C-type Sc2O3, Ge_Sc, lattice site of multiplicity 8 and Wyckoff letter a, bonded to 6 O, bond lengths averaging 2.12 Å by HSE06 (remark: the host's gap may be too narrow; this method missed its lab check) -> E(+/−) - E_VBM 4.21 eV, E_CBM - E(+/−) 1.51 eV
MgO, S_O, μ_tot(q = +1) = 1 μB, μ_tot(q = 0) = 0 μB by HISS (remark: this method missed its lab check) -> E(+/0) - E_VBM 1.00 eV, donor ionization energy (+/0) 6.81 eV
extra Mo atom in organosilicate glass (SiCOH) with CH2 as a quarter of its bridges, ground-state site in each structural model, averaged over models by DD-PBE0 on r²SCAN geometries (remark: not checked against measurements; the glass is a bond-switching model) -> E(3+/2+) - E_VBM 0.78 eV, E(2+/+) - E_VBM 3.38 eV
tetragonal BaTiO3, As_O, lattice site of multiplicity 1 and Wyckoff letter b, bonded to 2 Ti, bond lengths averaging 2.05 Å by r²SCAN with HSE06 band edges (remark: the perfect host is probably unstable at 0 K; a charge may not be stable; the host's gap is unsure; this method missed its lab check) -> E(+/0) - E_VBM 2.33 eV, donor ionization energy (+/0) 0.98 eV, acceptor ionization energy (0/−) 2.36 eV, E_CBM - E(0/−) 0.95 eV
O2 on N's site in free-standing monolayer h-BN by HSE06 (remark: such values missed their lab check) -> E(+/0) - E_VBM 0.38 eV, CTL (+1/0) w.r.t. vacuum -6.19 eV, acceptor ionization energy (0/−) 2.37 eV, CTL (0/-1) w.r.t. vacuum -4.20 eV
cuprite Cu2O, Ti_Cu by G0W0@r²SCAN + r²SCAN relaxation energies (remark: spin-orbit coupling matters here, and is left out; less sure for a partly filled d or f shell; a doubtful quasiparticle; not converged with the cell's size; not checked against measurements) -> E(2+/+) - E_VBM 0.53 eV
GeSi3 in P-4m2, Se_Ge, alloy with ordered site occupancies by r²SCAN with HSE06 band edges (remark: this method missed its lab check) -> E(2+/+) - E_VBM 0.35 eV, E_CBM - E(2+/+) 0.57 eV
cubic Y2O3 in Ia-3, Mo_i by r²SCAN with HSE06 band edges (remark: a lower state may be missing; less sure for a partly filled d or f shell; an unsure finite-size correction; a charge may not be stable; the host's gap may be too narrow) -> E(5+/4+) - E_VBM 1.32 eV, E_CBM - E(5+/4+) 4.34 eV, E(4+/3+) - E_VBM 1.39 eV, E_CBM - E(4+/3+) 4.26 eV, E(3+/2+) - E_VBM 2.95 eV, E_CBM - E(3+/2+) 2.71 eV
bixbyite Dy2O3, As_i by r²SCAN with HSE06 band edges (remark: a lower state may be missing; an unsure finite-size correction; the host's gap may be too narrow; 4f levels left out) -> E(5+/3+) - E_VBM 0.80 eV, E_CBM - E(5+/3+) 4.65 eV, E(3+/+) - E_VBM 2.77 eV, E_CBM - E(3+/+) 2.68 eV
one N atom replacing one O atom in a-InGaZnO4 at a reduced density of 5.53 g/cm³, O site originally coordinated by Ga (1.86 Å), Zn (1.96 Å) and In (2.11 Å) by HSE06 (remark: a learned potential made the glass; not checked against measurements, and a related check on crystals missed; one site in one model) -> E(+/−) - E_VBM 1.80 eV
Pd on Mo's site in free-standing monolayer 2H-MoSe2 by dielectric-dependent range-separated hybrid r²SCAN (remark: the defect holds the carrier little better than the perfect sheet does; a charge is only barely stable; such values missed their lab check) -> E(−/2−) - E_VBM 2.43 eV, E_CBM - E(−/2−) 0.00 eV, CTL (-1/-2) w.r.t. vacuum -3.55 eV
β-Si3N4 in P63/m, Pt_Si, μ_tot(q = -3) = 1 μB, μ_tot(q = -4) = 0 μB by HSE06 (remark: an unsure charge correction) -> E(3−/4−) - E_VBM 4.34 eV, E_CBM - E(3−/4−) 1.43 eV
bixbyite In2O3 in Ia-3, vanadium-for-indium substitution, lowest-energy structure taken separately for each charge by HSE06 (remark: not checked against measurements) -> E(2+/+) - E_VBM 1.53 eV, shift per unit pressure of the (+2/+1) defect level measured from the valence band edge, ET − EV -20 meV/GPa, pressure coefficient of EC − ε(+2/+1) 57 meV/GPa
GaAl7N8 in Cm, Ti_Ga, alloy with ordered site occupancies by DD-RSH-CAM (remark: less sure for a partly filled d or f shell; this method missed its lab check) -> E(+/0) - E_VBM 3.87 eV, donor ionization energy (+/0) 2.11 eV, acceptor ionization energy (0/−) 5.45 eV, E_CBM - E(0/−) 0.53 eV
an extra Na atom in organosilicate glass (SiCOH) with two methyl groups to three Si, mean over cells' lowest sites by DD-PBE0 on r²SCAN geometries (remark: not checked against measurements; the glass is a bond-switching model; charge or spin leaves the guest in some cells) -> E(+/0) - E_VBM 8.21 eV
Si, B_i, lowest-energy structure taken separately for each charge by HSE06 -> E(+/−) - E_VBM 0.88 eV, shift per unit pressure of the (+1/-1) defect level measured from the valence band edge, ET − EV 13 meV/GPa, pressure coefficient of EC − ε(+1/-1) -31 meV/GPa
substitutional Zn on the W site in freestanding 2H-WSe2 monolayer by r²SCAN+rVV10 (remark: such values missed their lab check) -> E(+/0) - E_VBM 0.01 eV, donor ionization energy (+/0) 1.69 eV, CTL (+1/0) w.r.t. vacuum -5.33 eV, acceptor ionization energy (0/−) 0.81 eV, E_CBM - E(0/−) 0.89 eV, CTL (0/-1) w.r.t. vacuum -4.53 eV
N on O's site in amorphous In-Zn oxide (In:Zn = 5:1), at an O site originally bonded to Zn at 2.07 Å, In at 2.16 Å, In at 2.19 Å, In at 2.33 Å by r2SCAN (remark: a learned potential made the glass; not checked against measurements, and a related check on crystals missed; one site in one model; includes a lasting rearrangement of the glass) -> E(+/−) - E_VBM 0.76 eV
hawleyite (CdS), P_S by DD-RSH-CAM (remark: a charge may not be stable; this method missed its lab check) -> E(3+/2+) - E_VBM 0.16 eV, E_CBM - E(3+/2+) 2.52 eV, E(2+/+) - E_VBM 0.76 eV, E_CBM - E(2+/+) 1.92 eV, E(+/0) - E_VBM 0.99 eV, donor ionization energy (+/0) 1.69 eV
Ge, V_Ge–Bi_Ge complex, μ_tot(q = 0) = 1 μB, μ_tot(q = -1) = 2 μB by HSE06 (remark: the spin is unsure; depends on the cell's size) -> acceptor ionization energy (0/−) 0.18 eV, E_CBM - E(0/−) 0.62 eV
monoclinic Ga2O3, Cl_O–C_O complex, lowest-energy structure taken separately for each charge by HSE06 (remark: its two charges lie on unlike sites or axes; not checked against measurements) -> E(+/−) - E_VBM 3.22 eV, shift per unit pressure of the (+1/-1) defect level measured from the valence band edge, ET − EV 14 meV/GPa, pressure coefficient of EC − ε(+1/-1) 32 meV/GPa
In3AlAs4 in P-43m, Si_i, alloy with ordered site occupancies by DD-RSH-CAM (remark: a charge may not be stable; a lower state may be missing; the guest may have taken a host atom's site; spin-orbit coupling matters here, and is left out; this method missed its lab check) -> E(4+/2+) - E_VBM 0.21 eV, E_CBM - E(4+/2+) 0.95 eV
V-on-W substitutional defect in freestanding 1L-WS2 (2H, biaxial strain ε = +4%) by dielectric-dependent range-separated hybrid r²SCAN (remark: such values missed their lab check) -> acceptor ionization energy (0/−) 0.94 eV, E_CBM - E(0/−) 0.96 eV, CTL (0/-1) w.r.t. vacuum -5.22 eV
C40 MoSi2, F_Si by r²SCAN with HSE06 band edges (remark: an unsure finite-size correction; a charge may not be stable; a less sure level; this method missed its lab check) -> E(3−/5−) - E_VBM 0.47 eV, E_CBM - E(3−/5−) 0.07 eV
ZnO, Cu_Zn by r²SCAN with HSE06 band edges (remark: less sure for a partly filled d or f shell; the host's gap may be too narrow; this method missed its lab check) -> E(+/0) - E_VBM 0.95 eV, donor ionization energy (+/0) 1.59 eV
substitutional Pt on the S site in freestanding 2H-MoS2 monolayer by r²SCAN+rVV10 (remark: such values missed their lab check) -> acceptor ionization energy (0/−) 1.94 eV, E_CBM - E(0/−) -0.17 eV, CTL (0/-1) w.r.t. vacuum -4.22 eV
Mn atom inserted into amorphous SiO2, ground-state site in each structural model, averaged over models by r2SCAN (remark: not checked against measurements; a learned potential made the glass; inside a band) -> E(3+/2+) - E_VBM -1.34 eV
wurtzite GaN in P63mc, N on Ga's site, net spin 1 μB at charge -1 and 2 μB at charge -2 by HISS (remark: the spin is unsure; this method missed its lab check) -> E(−/2−) - E_VBM 2.88 eV, E_CBM - E(−/2−) 1.17 eV
GaSb, Zn_i by DD-RSH-CAM (remark: an unsure finite-size correction; a lower state may be missing; spin-orbit coupling matters here, and is left out; this method missed its lab check) -> E(+/0) - E_VBM 0.48 eV, donor ionization energy (+/0) 0.53 eV
vanadium on Mo's site in free-standing monolayer 2H-MoTe2 by r²SCAN+rVV10 with spin–orbit coupling (remark: such values missed their lab check) -> acceptor ionization energy (0/−) 0.35 eV, E_CBM - E(0/−) 0.69 eV, CTL (0/-1) w.r.t. vacuum -4.60 eV
interstitial Cl inside the layer in free-standing monolayer BiOCl by dielectric-dependent range-separated hybrid r²SCAN (remark: the same atoms are lower as another defect; such values missed their lab check) -> E(+/0) - E_VBM 3.07 eV, donor ionization energy (+/0) 1.86 eV, CTL (+1/0) w.r.t. vacuum -5.74 eV, acceptor ionization energy (0/−) 4.42 eV, E_CBM - E(0/−) 0.52 eV, CTL (0/-1) w.r.t. vacuum -4.39 eV
yttrium atom replacing selenium in a free-standing 1T-PtSe2 monolayer by r²SCAN+rVV10 (remark: the same atoms are lower as another defect; such values missed their lab check) -> E(+/0) - E_VBM 0.33 eV, donor ionization energy (+/0) 1.25 eV, CTL (+1/0) w.r.t. vacuum -5.62 eV, acceptor ionization energy (0/−) 0.82 eV, E_CBM - E(0/−) 0.75 eV, CTL (0/-1) w.r.t. vacuum -5.13 eV